Task: estimate the transition-state theory on HSE06-D3(BJ)//r2SCAN+rVV10 with a ωB97M-V cluster correction result for the reaction O-SiH3* + MeNH2 → O-SiH2(NHMe)* + H2 (co-reactant's ligand exchange; following O-H* + SiH3(NiPr2) → O-SiH3* + HNiPr2; the grafted Si is bonded to one O of the surface) on α-cristobalite SiO₂(101) surface with 4.9 single silanol groups/nm² (lateral cell size 1.63 nm²) (remark: r2SCAN+rVV10 missed its lab check on barriers; a higher saddle may lie on the way).
Answer: log10 of the rate of crossing the barrier in s⁻¹ (from the gas at 1 Torr, per free site, 100 °C) -9.0, log10 of the rate of crossing the barrier in s⁻¹ (from the gas at 1 Torr, per free site, 200 °C) -7.2, log10 of the rate of crossing the barrier in s⁻¹ (from the gas at 1 Torr, per free site, 300 °C) -6.1, log10 of the rate of crossing the barrier in s⁻¹ (from the gas at 1 Torr, per free site, 400 °C) -5.3, log10 of the rate constant of crossing the barrier in s⁻¹ (from the adsorbed state, 100 °C) -8.7 and log10 of the rate constant of crossing the barrier in s⁻¹ (from the adsorbed state, 200 °C) -4.7